| crystal | space group | functional | direct absorption edge (α = 1 μm⁻¹) [eV] | computed absorption onset energy minus bandgap [eV] | direct absorption edge (α = 10 μm⁻¹) [eV] | α_direct at λ = 589 nm [per μm] | ideal PCE at 0.5 μm absorber thickness (direct transitions only) [%] |
|---|---|---|---|---|---|---|---|
| CsNaSiF₆ | #149 | r2SCAN shifted to the HSE06 gap | 9.46 | 0.73 | 10.11 | 0.00 | 0.0 |
| LiCaVO4 | Cmcm | r2SCAN shifted to the HSE06 gap | 5.33 | 0.09 | 5.66 | 0.00 | 0.0 |